Q: What does r²SCAN give for Ba8RhPt2In (space group P2/m)?
A: The states at the Fermi level is 0.62 per eV per atom.

Q: What does r²SCAN give for SrCaAuGa (space group Amm2)?
A: The resistivity times mean free path along worst axis is 32.4 ×10⁻¹⁶ Ω m².

Q: What does r2SCAN+rVV10 give for MgTe (space group Pmmn)?
A: The nearest neighbours (Mg–Te) is 2.76 Å.

Q: What does r2SCAN+rVV10 give for SnHfK2S4 (space group P2/m)?
A: The volume is 24.6 Å³/atom.

Task: estimate the r²SCAN result for RuFeMn2N4 (space group P1).
Answer: states at the Fermi level 0.45 per eV per atom

Q: What does HSE give for LaVP2O8 (space group C2/m)?
A: The sizes of the largest moments within atomic spheres (V) is 1.54 μB.

Q: What does r2SCAN+U give for KCaUBr6 (space group P-31c)?
A: The band centre from the valence band top (filled shells, Br 4p) is -3.31 eV.

Q: What does r²SCAN give for Na2OsO5(O2) (space group P21)?
A: The energy above hull is 33 meV/atom, the cohesive energy is 4.12 eV/atom, the density is 3.51 g/cm³ and the formation energy with spin-orbit coupling is -1.099 eV/atom.